{"compound": "In2Se3", "space_group": "Cc", "system": "(100) surface", "method": "r²SCAN+rVV10", "remark": "may be polar", "surface energy [J/m²]": 0.6}
{"compound": "AuTc5Zr6", "space_group": "P-3m1", "system": "(01-14) surface", "method": "r2SCAN", "surface energy [J/m²]": 2.3}
{"compound": "Al3GaFe4", "space_group": "I4/mmm", "system": "(110) surface", "method": "r2SCAN", "surface energy [J/m²]": 1.6}
{"compound": "BaBi3", "space_group": "Pm-3m", "system": "(111) surface", "method": "r²SCAN+rVV10", "surface energy [J/m²]": 0.5}
{"compound": "Li2Cs2GeO4", "space_group": "P-1", "system": "(101) surface", "method": "r2SCAN", "surface energy [J/m²]": 0.3}
{"compound": "Sc2Fe2Te5", "space_group": "Cmc2_1", "system": "(010) surface", "method": "r2SCAN", "surface energy [J/m²]": 0.2}
{"compound": "Pb2CuZr6", "space_group": "P-62m", "system": "(11-21) surface", "method": "r2SCAN", "surface energy [J/m²]": 1.5}
{"compound": "κ-CoMo4Hf9", "system": "(11-20) surface, no spin", "method": "r2SCAN", "surface energy [J/m²]": 2.3}
{"compound": "L10-ordered GaMn", "system": "(100) surface", "method": "r²SCAN+rVV10", "surface energy [J/m²]": 1.8}
{"compound": "LaGeS3", "space_group": "P2_1/c", "system": "(10-2) surface", "method": "r2SCAN", "surface energy [J/m²]": 0.4}
{"compound": "In4HgTe3", "space_group": "P2/c", "system": "(010) surface", "method": "r²SCAN+rVV10", "surface energy [J/m²]": 0.4}
{"compound": "SrP8", "space_group": "P-1", "system": "(111) surface", "method": "r2SCAN", "surface energy [J/m²]": 0.6}